Simulation summary

1. CdZn2BiSb in P-3m1, -1% (0001) biaxial strain: PBEsol density of states within about 0.2 eV of the Fermi level 0.346 states/eV per atom, energy relative to the unstrained cell 1.659 meV/atom, mean in-plane stress, positive in tension -0.975 GPa
2. Y2ScZn6Al6 in Fmmm, -1.2% uniaxial strain along [001]: HSE06 volume 18.0 Å³ per atom
3. SrCa3MgIn3 in R-3m, R-3m-type order, 50% pairs of dissimilar atoms: HSE06 (remark: doubtful: it includes the strain energy of another functional's geometry) energy of formation -0.39 eV per atom
4. zinc(II) sulfide in P63mc, under uniaxial strain of +2.4% in the [11-20] direction: HSE06 calculated band gap 3.30 eV [lab value: unstrained ZnS (phase not stated): band gap 3.54 eV (300 K, direct)]
5. InN in F-43m, at 15 GPa: B3LYP calculated smallest direct gap 1.163 eV [lab value: InN (zincblende, F-43m) at ambient pressure: band gap 0.61 eV (direct)]
6. Zn2WO4 in C2/c: HSE06 calculated smallest direct gap 2.037 eV
7. C4H6 in C2/m: PBEsol+D3(BJ) mean electron mass 0.68 electron masses
8. YAlCl6 in C2, -1% (001) biaxial strain: vdW-DF-C09 calculated smallest direct gap 4.480 eV